Calculated properties

compound, case, theory, remark, quadrupole coupling C_Q of ¹⁷O [MHz], field-gradient asymmetry η
amorphous InGaZnO4, "O atom (of a hydroxyl; neighbours Zn at 2.04 Å (which has 4 O), In at 2.29 Å (6 O), In at 2.45 Å (6 O); H at 0.986 Å; 0.99 Å from the defect) at interstitial H (charge -1; as a hydroxyl; nearest metals Zn at 2.4 Å, Ga at 2.7 Å, In at 2.8 Å, In at 2.9 Å and Zn at 3.3 Å)", HSE06 on r2SCAN geometries, "such values missed their lab check; a learned potential made the glass; metals trap two of the electrons, and in HSE06 such forms are almost never as stable as charge +1; includes a lasting rearrangement of the glass; the sign means little, as η is near 1", 4.62, 0.92